When trigonal Cs2SF6 [P-3m1] is calculated with HSE06, the calculated minimum direct band gap is 5.27 eV and the calculated energy gap including spin-orbit interaction is 4.96 eV.
We ran HSE06 on KC6O3NH2Cl2 [P-1] and found that its calculated minimum direct band gap is 2.19 eV and its calculated energy gap including spin-orbit interaction is 2.19 eV.
We ran HSE06 on monoclinic NaMgSbS3 [P21/m] and found that its calculated minimum direct band gap is 2.08 eV, its calculated energy gap including spin-orbit interaction is 1.84 eV and its calculated spin-orbit-corrected direct band-gap energy is 1.97 eV.
We ran HSE06 on tetragonal BeIn2Se4 [I-42m] and found that its calculated minimum direct band gap is 1.99 eV, its calculated energy gap including spin-orbit interaction is 1.84 eV and its calculated spin-orbit-corrected direct band-gap energy is 1.84 eV.
When trigonal AlSiCN [P3m1] is calculated with HSE06, the calculated minimum direct band gap is 5.37 eV and the calculated energy gap including spin-orbit interaction is 4.41 eV.
When EuCd(OH)2Cl2 [P3m1] is calculated with HSE06, the calculated minimum direct band gap is 0.67 eV.
When monoclinic KNa3Cu2P2 [Pm] is calculated with HSE06, the calculated minimum direct band gap is 1.83 eV and the calculated energy gap including spin-orbit interaction is 1.32 eV.
When monoclinic MnGeF6 [P21/c] is calculated with HSE06, the calculated minimum direct band gap is 5.17 eV.